Calculated properties

A surface Rh atom (bonded to 9 Rh; level with the surface's top heavy atom; one of 16 alike) of clean Rh(111) was studied in PBEsol ΔSCF on r2SCAN+rVV10 geometries, where its core-level Rh 3d5/2 binding energy (from the Fermi level, calibrated to one measured line) equals 306.78 eV and its core-level Rh 3d5/2 binding-energy shift (relative to the substrate's own line) equals -0.44 eV.